Computed values

Crystal, Case, Method, Remark, Result
vacuum-separated Hf0.5Zr0.5O2 (100) slab containing 6 cation planes and constructed from the non-centrosymmetric orthorhombic structure (space group Pca2_1), "polar axis c, Hf and Zr in alternate planes, 1×2 cell, bare, doped with 2 N for O and 1 O vacancy per 51 Å² cell, dopants in the second cation layer at the face with the lower vacuum level before doping", r²SCAN+rVV10, not checked against measurements, "N solution energy E_sol (NH3 as source, H2O as by-product) 3.152 eV per N; dopant-induced change in the vacuum energy difference across the slab (surface with higher E_vac before doping minus the opposite surface) -0.20 eV"
unsupported 6-cation-layer HfO2 (101) slab cleaved from the tetragonal P42/nmc phase, "indexed on a 3.6 × 3.6 × 5.2 Å cell, bare, doped with 2 N for O and 1 O vacancy per 45 Å² cell, dopants in the second cation layer", r²SCAN on r²SCAN+rVV10 geometries, not checked against measurements; the doped film is only metastable, "N solution energy E_sol (NH3 as source, H2O as by-product) 2.362 eV per N; change in E_vac(dopant side) − E_vac(far side) due to doping -1.00 eV"